When tetragonal Pt2Sb2Sr (P4/nmm, tetragonal) is calculated with r2SCAN, the formation energy is -0.86 eV per atom. We ran RPA@r²SCAN on ScAlN2 (Pmc21) (remark: doubtful: it includes the strain energy of another functional's geometry) and found that its formation energy is -1.63 eV per atom. When orthorhombic CoMoTaTi (Imm2, orthorhombic) is calculated with PBEsol, the formation energy is -0.09 eV per atom. We ran OFR2 on rhombohedral AuCdPd4W2 (R-3m, rhombohedral) (1/1 SL) (remark: doubtful: it includes the strain energy of another functional's geometry) and found that its formation energy is -0.02 eV per atom. We ran PBEsol on tetragonal Ge2LaPdSi (I4mm, tetragonal) and found that its formation energy is -0.77 eV per atom. When tetragonal AuCd4Rh (P4/mmm, tetragonal) is calculated with r²SCAN+SOC, the formation energy is -0.11 eV per atom. When tetragonal AlGaYZn2 (P4/nmm, tetragonal) (1/1 SL) is calculated with r2SCAN, the formation energy is -0.50 eV per atom. We ran PBEsol on monoclinic AsGa2P (Cm, monoclinic) and found that its formation energy is -0.34 eV per atom. We ran vdW-DF-C09 on orthorhombic AsCdPSi (I2_12_12_1, orthorhombic) (1/1 SL) (remark: doubtful: it includes the strain energy of another functional's geometry) and found that its formation energy is -0.12 eV per atom. We ran PBEsol on Pt2Cu3Au3 (P2/m) (1 + 1 superlattice) and found that its formation energy is -0.08 eV per atom. When orthorhombic GaNiSc (Imma, orthorhombic) is calculated with r2SCAN, the formation energy is -0.64 eV per atom. We ran PET-OMat-S+D3(BJ) (machine-learned potential) on trigonal Bi2ClISe2 (P3m1, trigonal) (1/1 SL) and found that its formation energy is -0.68 eV per atom. We ran SG4 on Nb6TlIn (Pm-3) (1 + 1 superlattice) and found that its formation energy is 0.05 eV per atom. When Au3GaTe2Se2 (Fmm2) (1 + 1 superlattice) is calculated with HSE06 (remark: doubtful: it includes the strain energy of another functional's geometry), the formation energy is -0.13 eV per atom. When ZrMnGeC (P-6m2) is calculated with r2SCAN (remark: doubtful), the formation energy is -0.42 eV per atom. When tetragonal zinc diarsenide (I4_122, tetragonal) is calculated with OFR2, the formation energy is -0.11 eV per atom. Experiment gives ZnAs2 (P21/c) a formation enthalpy of -10 kcal/mol (298 K).